Task: estimate the LDA result for HfZrO (space group P3m1, no. 156) (under +1.2% shear between [0001] and [1-100]).
Answer: DOS within ~0.2 eV of EF 0.296 states/eV per atom, average vF 5.012 10⁵ m/s, strain energy per atom 0.684 meV per atom and τ_shear 1.223 GPa

Q: What does WC give for BaSrSb (space group P4/nmm, no. 129)?
A: The DOS within ~0.2 eV of EF is 1.380 states/eV per atom.